First-principles data

We ran PBEsol on FrAu2CuS2 (space group C2/m) and found that its mh* (harmonic average over directions) is 0.468 m_e, its isotropic shear modulus μ (Hill approximation) is 6.94 GPa, its isotropic Young's modulus in the Voigt–Reuss–Hill (VRH) scheme is 17.90 GPa, its ν (Hill average) is 0.288 and its polycrystalline longitudinal sound velocity is 1.809 km s⁻¹. We ran HSE06 on Ba2CaBi2 (space group P-3m1) and found that its mh* (harmonic average over directions) is 0.186 m_e and its alloy formation enthalpy from the P-3m1 parent compounds Ba3Bi2 and Ca3Bi2 is 62.44 meV per atom.